Computed values

With r²SCAN+rVV10 on rescaled rev-vdW-DF2 geometries, we obtain for outward transport of chlorine atoms at the TaSi2 (10-12) facet terminated by silicon (1.0 Cl atoms/nm², from the lowest-energy site at a depth of 2.15–4.3 Å to the lowest-energy site within 2.15 Å below the surface) (remark: not checked against measurements; metastable, as a structure with a displaced host atom lies over 1 eV lower; the saddle leads to a state with a displaced host atom; not the effective barrier, as the route passes a lower minimum that would trap the atom) an ETS − EIS without zero-point energy of 0.01 eV. Calculations on the lanthanum–hydrogen complex (La(Zr)–H(i)) in zircon-type ZrSiO4 (charge 0, C1 symmetry, local vibrational mode: the highest of 4, mainly a stretch of O-H) with DFT-r2SCAN (remark: rough, as the stretch pulls hard on its neighbours) yield a harmonic vibrational frequency of 3265 1/cm, a harmonic wavenumber for a supercell of 96 lattice sites with single-k-point sampling of 3157 1/cm, a harmonic frequency with the defect's H replaced by D of 2378 1/cm and a harmonic LVM frequency with one ¹⁶O located 0.99 Å from the defect H replaced by ¹⁸O of 3255 1/cm. With RPBE//r²SCAN+rVV10, we obtain for the etch step *Zr + *NH2 + HCl(g) → *Zr-Cl + NH3(g) (HCl turning NH2 into NH3; once the site has reacted with 2 HCl) on adsorbate-free ZrN(100) (A = 1.36 nm² per surface cell) (remark: not checked against measurements) an adsorption energy before reaction (negative if bound) of -0.40 eV, a ΔE_rxn (separated reactants → separated products) of -1.00 eV and a reaction energy from the separated reactants to the adsorbed products, before desorption of -1.96 eV. Calculations on an O atom (bonded to 3 Zn; to 1 In and 3 Zn without the defect; 2.92 Å from the defect) at interstitial H (charge -1; as H on metal; nearest metals Zn at 1.6 Å, In at 1.9 Å, Ga at 2.5 Å, Ga at 3.0 Å and Ga at 3.4 Å) in amorphous phase of In-Ga-Zn-O with 1:1:2 cation stoichiometry with DFT-r2SCAN (remark: such values missed their lab check; a learned potential made the glass; usually not the lowest form at this charge; includes a lasting rearrangement of the glass) yield a ¹⁷O NMR quadrupolar coupling parameter C_Q of 2.65 MHz and a ηQ of 0.55. With DFT-r2SCAN, we obtain for P on O's site in α-quartz GeO2 (P3121) a Q_Bader(P), q = +7 of 3.89 e and a Q_Bader(P), q = +3 of 2.33 e. With r²SCAN+rVV10, we obtain for a substrate-free ZrO2 film 2 cation layers thick, cut parallel to the (001) plane of the tetragonal P42/nmc crystal (Miller indices referred to a 3.6 × 3.6 × 5.2 Å cell, 2 H2O adsorbed per 26 Å² surface cell on each side) (remark: not checked against measurements; it may have no barrier to the lower form; sensitive to the arrangement of H; only metastable; the k-mesh can miss a band edge) a χ (from bulk CBM, face with higher E_vac) of 1.55 eV and a bulk-referenced electron affinity (lower-vacuum-level side) of 0.93 eV. Calculations on an O atom (neighbours Ga at 1.82 Å (which has 5 O), In at 2.09 Å (5 O), In at 2.17 Å (5 O)) in amorphous phase of In-Ga-Zn-O with 2:1:3 cation stoichiometry (sample 2, generated by quenching, no defect introduced, smeared by 1 eV, energy axis anchored to the peak position measured for ZnO) with LAK with a full core hole on r²SCAN geometries (remark: such values missed their lab check; a learned potential made the glass) yield an O K-edge NEXAFS peak position (5th of 5) of 544.3 eV. Calculations on HI(ads) on Ru(0001) at a preadsorbed TMM coverage of 2.9 nm⁻² (1.02 nm² cell, tmm: trimethylenemethane) with rev-vdW-DF2 (remark: this method missed its lab check on clean surfaces; an adsorbed state may be short-lived; it binds differently on the clean surface) yield an E_ads − E_ads(clean surface), positive if weaker of 0.57 eV. Calculations on the reaction H(g) → H(surface) on initially bare Mo(100), after adsorbing 1.3 H per nm² (0.79 nm² cell) with r²SCAN+rVV10 (remark: this method missed its lab check; r2SCAN+rVV10's magnetism here may be an artefact) yield an average reaction energy from zero to this coverage of -3.17 eV. Calculations on the silver–sodium complex (Ag(Zn)–Na(Zn)) in zincite (ZnO) (charge 0, spin 1, about Cs symmetry, nucleus: Zn with 4 O at 1.95 to 1.96 Å, 3.35 Å from the atom with the most spin, mean of 2 alike) with DD-PBE0 on HSE06 geometries yield a spin density integrated over the atom's Voronoi cell of 0.006 electrons. With DFT-HSE06, we obtain for arsenic on the silicon site next to vanadium on the silicon site in 4H-SiC (P63mc, No. 186) (4H polytype, charge +1, spin 1/2, on the hexagonal site of Si and the quasi-cubic site of Si, about Cs symmetry, nucleus: C with 3 Si at 1.86 to 1.89 Å and 1 V at 1.94 Å, 1.94 Å from the atom with the most spin, mean of 2 alike) a ¹³C Fermi contact term a of -18.4 MHz, an anisotropic ¹³C HFC A_aniso (A∥ = A_iso + 2A_aniso) of 0.94 MHz, a spin density integrated over the atom's Voronoi cell of -0.025 electrons, a local s-channel spin population (PAW-sphere projection) of -0.003 electrons and a net p-electron spin within the atom's projector augmented-wave sphere of -0.023 electrons. Calculations on the reaction N-H* + GeH4 → N-GeH3* + H2 (first ligand exchange) on β-Si3N4(0001) surface with 6.0 NH2/nm² and 6.0 NH/nm² (lateral cell size 1.50 nm²) with transition-state theory on rev-vdW-DF2//r²SCAN+rVV10 (remark: r2SCAN+rVV10 missed its lab check on barriers) yield a log10 k for the surface reaction of the adsorbed reactant (k in s⁻¹, 300 °C) of -3.9. With LAK on r²SCAN geometries, we obtain for an O atom (bonded to 1 In and 3 Zn at 1.94 to 2.11 Å) in amorphous In-Zn oxide (In:Zn = 1:5) (defect-free, quenched sample 3) (remark: such values missed their lab check; a learned potential made the glass; the sign means little, as η is near 1) a ¹⁷O NMR quadrupolar coupling parameter C_Q of -2.03 MHz. Calculations on gaseous BMe3(thf) (name: trimethyl(tetrahydrofuran)boron) with binary-encounter-Bethe (BEB) theory on Hartree-Fock orbitals with an ωB97M-V threshold (remark: not checked against measurements) yield an electron energy at the peak of the ionisation cross section of 76 eV. Calculations on H2 adsorbed on Si-terminated PtSi(011) (axes b < a < c) precovered with 6.3 Cl per nm² (1.58 nm² cell) with r²SCAN+rVV10//rev-vdW-DF2 (remark: the same calculation in rev-vdW-DF2 missed its lab check on clean surfaces; an adsorbed state may be short-lived) yield an E_ads − E_ads(clean surface), positive if weaker of 0.02 eV. With DFT-r2SCAN, we obtain for Sn_i in amorphous Ti47N33O20 (relaxation started from the biggest holes in the network, averaged over sites) (remark: this method missed its lab check; a learned potential made the glass; some hops end in hardly any well; other atoms move most in some hops; single hops understate the barrier to diffusion) a single-hop diffusion barrier, easiest hop of 2.27 eV and an E_sol at the saddle point of the easiest hop, referenced to bulk Sn of 4.24 eV.